DFT results

At the transition-state theory on r2SCAN+rVV10 (no better than guessing on published processes) level, the initial uptake of HfCl4 after the inhibitor 3-hexyne (100 Pa; a layer with a one-molecule gap in each cell wherever it stays) on pristine TiN(100) against an amorphous SiO2 surface carrying 4.1 OH groups per nm² (precursor partial pressure 10 Pa) (remark: this method missed its lab check on sticking probabilities; first steps on ideal surfaces, not a film's selectivity; one patch of a glass that a learned potential made; the limits are for a further step that takes 1 s or no time; the slab has a lower form; this approach missed its lab check on selectivity; uptake on TiN(100) may be too high) shows a lower-bound estimate of the decadic logarithm of the uptake-rate ratio of TiN(100) to SiO2 at 350 °C of -7.7 and an upper bound of the log10 uptake-rate ratio of TiN(100) to SiO2 at 350 °C of 0.0.